Calculated properties

cubic Mo3Si(100) on a hexagonal WN(0001) substrate / r2SCAN+rVV10 / separation work: 5.76 J/m² / shortest distance across the interface: 2.38 Å / contact potential Vc: -1.22 eV
P63mc AlN(11-20) on P-4m2 Ga2AsP(100) [zincblende (110)] / r2SCAN+rVV10 / separation work: 1.16 J/m² / shortest distance across the interface: 1.85 Å / interface dipole Δ: -0.620 eV
rhombohedral NaInS2(10-14) on an orthorhombic LaLuO3(100) substrate / r2SCAN+rVV10 / separation work: 0.899 J/m² / shortest distance across the interface: 2.15 Å / interface dipole Δ: 0.540 eV
bcc Cr(100) on a pyrite CuS2(100) substrate / r2SCAN+rVV10 / separation work: 3.10 J/m² / shortest distance across the interface: 2.29 Å / contact potential Vc: -1.50 eV